DFT results

## HfTaMo2 in P4/mmm, on the lattice of TiTaMo2
DFT (PBEsol) results
resistivity times mean free path, ρλ (in the basal plane): 4.909 10⁻¹⁶ Ω m²
resistivity times mean free path, ρλ (along c): 4.970 10⁻¹⁶ Ω m²

## 1T-TiSe2
PBE+D3(BJ) results
resistivity times mean free path, ρλ (in the basal plane): 25.15 10⁻¹⁶ Ω m²
resistivity times mean free path, ρλ (along c): 50.65 10⁻¹⁶ Ω m²